Computed values

Mg2Ga4Al [I4/mmm] by r²SCAN => density 4.50 g/cc, decomposition energy ΔE_d (compound minus competing phases) 19 meV per atom, cohesive energy 2.73 eV per atom, DOS at E_F 0.24 per eV per atom
BaOs₄Si₄ [I4/m, tetragonal] by r²SCAN => density 10.75 g/cc, decomposition energy ΔE_d (compound minus competing phases) 16 meV per atom, cohesive energy 6.36 eV per atom, DOS at E_F 0.43 per eV per atom
Co₃Te₈ [R3̄, rhombohedral] by r²SCAN+rVV10 => density 7.87 g/cc, decomposition energy ΔE_d (compound minus competing phases) 28 meV per atom, cohesive energy 3.31 eV per atom, DOS at E_F 0.19 per eV per atom
ScVC2 [R-3m] by r²SCAN => density 4.77 g/cc, decomposition energy ΔE_d (compound minus competing phases) 81 meV per atom, cohesive energy 6.55 eV per atom, DOS at E_F 0.18 per eV per atom